Calculated properties

At the HSE06 level, the (010) surface plane of monoclinic HLuOSe (P2₁/m) (5.8 Å film) shows a calculated E_gap of 3.21 eV.